First-principles data

Task: estimate the r2SCAN ΔSCF on r2SCAN+rVV10 geometries result for a Ti atom (in Cl3Ti; bonded to 3 Cl, and to O and F of the surface) of reacted TiCl4 (split into Cl3Ti (on F, O and Zn) and Cl (on Zn)) on wurtzite ZnO(10-10) bearing 11.9 F per nm² after fluorination (coverage 0.75 per nm²) (remark: not checked against measurements; the surface is metastable, as it has a lower form; other products may be lower; less sure for a transition metal in a compound).
Answer: initial-state component of the Ti 2p3/2 binding energy shift with respect to Ti coordinated by 4 Cl atoms in gaseous TiCl4 1.26 eV

Q: What does r2SCAN ΔSCF on r2SCAN+rVV10 geometries give for a surface Ti atom (bonded to 5 O, and to O of the adsorbate; 0.6 Å below the adsorbate-free surface's top heavy atom) beside intact adsorbed AlMe2(OiPr) on clean anatase-TiO2(101) slab (coverage 0.86 per nm²) (remark: its lab check passed, but had no case like this; less sure for a transition metal in a compound)?
A: The Ti 2p3/2 core-level shift excluding final-state screening, relative to the same line of the substrate is -0.06 eV.